Calculated properties

HfO₂(001) (monoclinic, clean surface), surface Hf atom (bonded to 5 O, and to S of the adsorbate; 0.8 Å below the adsorbate-free surface's top heavy atom) beside intact adsorbed H2S, θ = 0.95 nm⁻² | HSE06 ΔSCF on r2SCAN+rVV10 geometries (remark: its lab check passed, but had no case like this; the surface is metastable, as it has a lower form; at best metastable, as a reacted form is lower; less sure for a transition metal in a compound) | Hf 4f7/2 binding energy shift relative to the substrate peak -0.01 eV